- low-cristobalite SiO2(101) with 4.9 F per nm², etch step (*O)2SiF2 + F(g) → (*O)SiF3 + *O• (F• breaking the Si-O back bond, from the Si side; once the site has reacted with 1 HF), in-plane supercell area: 1.63 nm2: ωB97M-V//r2SCAN+rVV10 (remark: not checked against measurements; a structure isn't fully relaxed) pre-reaction adsorption energy, negative for a bound state -0.11 eV
- otherwise Cl-terminated Si(001)-(2×1), reaction Si3H8(g) → Si3H7* + H* (dissociative adsorption) at the two atoms of one dimer (bare Si and bare Si), computational cell spanning 2.36 nm^2: HSE06-D3(BJ)//r2SCAN+rVV10 (remark: not checked against measurements) adsorption energy prior to reaction (negative values indicate binding) -0.90 eV, reaction energy ΔE (separated reactants → product) -2.66 eV